{"compound": "GaMnCu2Se4", "space_group": "I-42m", "method": "r²SCAN", "single-axis rms displacement u_rms (Cu, 298 K) [Å]": 0.127, "single-axis rms displacement u_rms (Mn, 298 K) [Å]": 0.118, "single-axis rms displacement u_rms (Ga, 298 K) [Å]": 0.110, "single-axis rms displacement u_rms (Se, 298 K) [Å]": 0.107}
{"compound": "NbTaMgBa3O9", "space_group": "P3m1", "method": "r²SCAN", "single-axis rms displacement u_rms (Ba, 298 K) [Å]": 0.076, "single-axis rms displacement u_rms (Mg, 298 K) [Å]": 0.071, "single-axis rms displacement u_rms (Ta, 298 K) [Å]": 0.053, "single-axis rms displacement u_rms (Nb, 298 K) [Å]": 0.056, "single-axis rms displacement u_rms (O, 298 K) [Å]": 0.082}